InI, sheet by r2SCAN -> conduction band minimum below the vacuum level 2.53 eV